We ran r2SCAN+rVV10 on aniline adsorbed on fluorinated MgO(111), with 13.1 bridging F per nm² (non-dissociative adsorption, θ = 1.09 nm⁻²) and found that its shortest nonbonded distance from C of the adsorbed species to Mg of the substrate surface is 3.76 Å. We ran transition-state theory with Eckart tunneling on r2SCAN-D4//ωB97X-D3(BJ) on the gas-phase insertion Si(CH3)3(N(CH3)2) + SiHCl → CH3N(CH3)Si(CH3)2SiHClCH3 (remark: the same calculation in ωB97M-V missed its lab check on rates; may be far slower at low pressure) and found that its log₁₀ of the rate coefficient in cm³ molecule⁻¹ s⁻¹ at 100 °C in the high-pressure limit is -20.2, its log₁₀ of the rate coefficient in cm³ molecule⁻¹ s⁻¹ at 200 °C in the high-pressure limit is -19.3, its log₁₀ of the rate coefficient in cm³ molecule⁻¹ s⁻¹ at 300 °C in the high-pressure limit is -18.7 and its log₁₀ of the rate coefficient in cm³ molecule⁻¹ s⁻¹ at 400 °C in the high-pressure limit is -18.2. When the reaction Rh(acac)(CO)2* → Rh(CO)2* + acac* on Rh(111) precovered with 11.4 Al per nm² (1.57 nm² cell, acac: acetylacetonate) is calculated with RPBE//rev-vdW-DF2 (remark: the surface itself rearranges; a bond is so stretched that an adsorbate may be little more than its pieces; it may split as it lands; the layer has a lower arrangement that the search missed; the barrier may be far too high, as the path may not begin at the reactant's lowest pose; the layer rearranges into a higher form than its reference, and a lower one may exist; the search may have missed a lower arrangement of the layer), the activation energy from the adsorbed reactant is 0.52 eV. When the aqueous cleavage of the Si-O bond of the silicon oxynitride cluster model Si(NH$_{2}$)(OH)$_{2}$-OSiH$_{3}$ by HF$_{2}$⁻ with NH$_{4}$⁺ (associative route in 1 M pre-associated etchant with 3 extra explicit solvent waters, an alternative to the lowest-lying route located) is calculated with ωB97M-V/SMD//B3LYP-D4 (remark: this method missed its lab check; the vibrations don't confirm a saddle), the maximum Gibbs energy rise from the reactants or any minimum to a later transition state at 25 °C is 72.4 kJ/mol. When the etch step Br2(g) → Br (on a further Ge and a further Ge) + Br (on the site's own Ge), with the surface's Ge-Ge parted, and Ge-F formed (the first reaction of Br2 near the Ge-Ge back bond of (*Ge)2GeF2; once the site has reacted with 1 F2) on Ge(100)-(2×1), with one F on each dimer atom (1.28 nm² cell) is calculated with transition-state theory on HSE06-D3(BJ)//r2SCAN+rVV10 (remark: r2SCAN+rVV10 missed its lab check on barriers; another bond may react more easily), the log10 of the reaction rate per free site in s⁻¹ from the gas phase at 1 Torr and 25 °C is -5.1, the log10 of the reaction rate per free site in s⁻¹ from the gas phase at 1 Torr and 250 °C is -2.2, the log10 of the reaction rate per free site in s⁻¹ from the gas phase at 1 Torr and 600 °C is -0.5, the log10 of the forward rate constant (s⁻¹) at 25 °C, starting from the adsorbed reactant is 1.3, the log10 of the forward rate constant (s⁻¹) at 250 °C, starting from the adsorbed reactant is 5.9 and the log10 of the forward rate constant (s⁻¹) at 600 °C, starting from the adsorbed reactant is 8.3. We ran DFT (PBEsol) on Ge on Al's site in a stack of amorphous Al2O3 between Mo(110) electrodes with 6.2 more O per nm² (2.4 Å from the electrode's outer plane at interface 1, at a site bonded to 5 O, 8.9×10¹³ per cm²) (remark: one site in one model) and found that its electron transfer to the electrode from the defect (QTAIM/Bader), number of electrons is -0.21 and its QTAIM atomic charge of Ge is 1.43 e. We ran r2SCAN meta-GGA on a Zn atom (bonded to 4 O; 3.58 Å from the defect) at an O vacancy holding one H (charge +1; as H on metal; the missing O was bonded to 2 In, 1 Ga and 1 Zn; nearest metals Ga at 1.6 Å, Zn at 2.1 Å, In at 2.4 Å, In at 2.5 Å and Ga at 3.2 Å) in amorphous oxide with a metal composition of In:Ga:Zn = 4:1:1 (remark: such values missed their lab check; a learned potential made the glass) and found that its ⁶⁷Zn NMR quadrupolar coupling parameter C_Q is -14.4 MHz and its EFG asymmetry parameter η is 0.88. We ran LAK on r2SCAN geometries on an In atom (bonded to 5 O and 1 H; to 6 O without the defect; 2.08 Å from the defect) at interstitial H (charge -1; as H on metal; nearest metals Ga at 1.6 Å, In at 2.1 Å, Ga at 3.0 Å, Ga at 3.0 Å and Ga at 3.3 Å) in amorphous indium-gallium oxide (1:5 In:Ga) (remark: such values missed their lab check, which had only other elements; a learned potential made the glass; usually not the lowest form at this charge) and found that its ¹¹⁵In NQCC (C_Q) is -204 MHz.